First-principles data

crystal  space group  functional  R(450 nm) [%]  R(550 nm) [%]  R(633 nm) [%]  R(650 nm) [%]
BaCaAu2P2  P-3m1  r2SCAN  40  42  39  39